Simulation summary

formula; symmetry; system; functional; remark; result
B3 Re7; P6_3mc; structure optimized with r2SCAN; LAK; -; "ballistic conductance per unit area across the (0001) plane 0.499 ×10¹⁵ S/m²; ballistic conductance per unit area across the (10-10) plane 0.441 ×10¹⁵ S/m²; ballistic conductance per unit area across the (11-20) plane 0.437 ×10¹⁵ S/m²; ballistic conductance per unit area across the (10-11) plane 0.486 ×10¹⁵ S/m²"
In2 La1 Rh1; Cmcm; geometry optimized at the r²SCAN level, axis convention a < c < b; LAK; -; ballistic conductance per unit area across the (111) plane 0.362 ×10¹⁵ S/m²
Cu1 La1 Sb2; P4/nmm; structure optimized with r2SCAN; LAK; without dispersion, so weakly bound layers or chains may lie too far apart; "ballistic conductance per unit area across the (001) plane 0.105 ×10¹⁵ S/m²; ballistic conductance per unit area across the (100) plane 0.446 ×10¹⁵ S/m²; ballistic conductance per unit area across the (110) plane 0.387 ×10¹⁵ S/m²; ballistic conductance per unit area across the (101) plane 0.415 ×10¹⁵ S/m²; ballistic conductance per unit area across the (111) plane 0.373 ×10¹⁵ S/m²"
anti-ThCr2Si2-type La2BiO2; -; structure optimized with r2SCAN; r2SCAN with spin–orbit coupling; -; "ballistic conductance per unit area across the (001) plane 0.0185 ×10¹⁵ S/m²; ballistic conductance per unit area across the (100) plane 0.242 ×10¹⁵ S/m²; ballistic conductance per unit area across the (110) plane 0.306 ×10¹⁵ S/m²; ballistic conductance per unit area across the (101) plane 0.233 ×10¹⁵ S/m²; ballistic conductance per unit area across the (111) plane 0.300 ×10¹⁵ S/m²"
In4 Lu5 Ni2; Pbam; structure optimized with r2SCAN, axes chosen so that b > a > c; LAK; -; "ballistic conductance per unit area across the (001) plane 0.464 ×10¹⁵ S/m²; ballistic conductance per unit area across the (100) plane 0.294 ×10¹⁵ S/m²; ballistic conductance per unit area across the (010) plane 0.196 ×10¹⁵ S/m²; ballistic conductance per unit area across the (110) plane 0.286 ×10¹⁵ S/m²; ballistic conductance per unit area across the (101) plane 0.475 ×10¹⁵ S/m²; ballistic conductance per unit area across the (011) plane 0.465 ×10¹⁵ S/m²"
C2 Lu2 Re1; Pnma; r2SCAN cell and atomic positions, with c > a > b; r2SCAN meta-GGA; -; ballistic conductance per unit area across the (111) plane 0.320 ×10¹⁵ S/m²
Li2AgSn2; I41/amd; r2SCAN structure; DFT (PBEsol); -; "ballistic conductance per unit area across the (001) plane 0.274 ×10¹⁵ S/m²; ballistic conductance per unit area across the (100) plane 0.375 ×10¹⁵ S/m²; ballistic conductance per unit area across the (110) plane 0.361 ×10¹⁵ S/m²; ballistic conductance per unit area across the (101) plane 0.375 ×10¹⁵ S/m²; ballistic conductance per unit area across the (111) plane 0.360 ×10¹⁵ S/m²"
SrMgPt; Pnma; r2SCAN structure, axes b < a < c; LAK; -; ballistic conductance per unit area across the (111) plane 0.352 ×10¹⁵ S/m²
Al2 Si2 Y1; P-3m1; structure optimized with r2SCAN; r2SCAN meta-GGA; -; "ballistic conductance per unit area across the (0001) plane 0.146 ×10¹⁵ S/m²; ballistic conductance per unit area across the (10-10) plane 0.522 ×10¹⁵ S/m²; ballistic conductance per unit area across the (11-20) plane 0.528 ×10¹⁵ S/m²; ballistic conductance per unit area across the (10-11) plane 0.464 ×10¹⁵ S/m²"
FeSi-type rhodium monogermanide; -; structure optimized with r2SCAN; r2SCAN meta-GGA; -; "ballistic conductance per unit area across the (001) plane 0.125 ×10¹⁵ S/m²; ballistic conductance per unit area across the (110) plane 0.122 ×10¹⁵ S/m²; ballistic conductance per unit area across the (111) plane 0.123 ×10¹⁵ S/m²"
Ba1 Cu8 P4; I4/m; structure optimized with r2SCAN; HSE06 hybrid DFT; -; "ballistic conductance per unit area across the (001) plane 0.483 ×10¹⁵ S/m²; ballistic conductance per unit area across the (100) plane 0.251 ×10¹⁵ S/m²; ballistic conductance per unit area across the (110) plane 0.255 ×10¹⁵ S/m²; ballistic conductance per unit area across the (101) plane 0.466 ×10¹⁵ S/m²; ballistic conductance per unit area across the (111) plane 0.452 ×10¹⁵ S/m²"
Cu1 Hf5 Sb3; P6_3/mcm; structure optimized with r2SCAN; LAK; -; "ballistic conductance per unit area across the (0001) plane 0.461 ×10¹⁵ S/m²; ballistic conductance per unit area across the (10-10) plane 0.253 ×10¹⁵ S/m²; ballistic conductance per unit area across the (11-20) plane 0.259 ×10¹⁵ S/m²; ballistic conductance per unit area across the (10-11) plane 0.403 ×10¹⁵ S/m²"